Pt6Ge2Si in P-6 / MACE-MPA-0 (machine-learned potential) / heat of formation -0.4 eV/atom